Calculated properties

α-cristobalite SiO2(101) with 4.9 Q³ silanols/nm², surface O atom (bonded to H and Si, and to Mo of the adsorbate; donating an H bond to O; 0.3 Å below the adsorbate-free surface's top heavy atom) beside the adsorbed product of the step Mo(CO)6 → Mo(CO)5* + CO, 0.61 nm⁻² coverage | r2SCAN+rVV10 (remark: the product may have lower forms) | O–H bond length: 0.98 Å | O–Si bond length: 1.65 Å | substrate–adsorbate bond distance d(O–Mo): 2.33 Å | hydrogen-bond distance from the donated H to the O acceptor: 2.07 Å